Calculated properties

formula	space group	system	theory	result
PtSSe	Cm, No. 8	-	rVV10	volume 20.8 A^3/atom
RuGeSi	P4/nmm, No. 129	(0 0 1) surface plane, film 21.5 angstroms in thickness	DFT-HSE06	density of electronic states g(E) within roughly 0.2 eV on either side of the Fermi level 0.269 states/eV per atom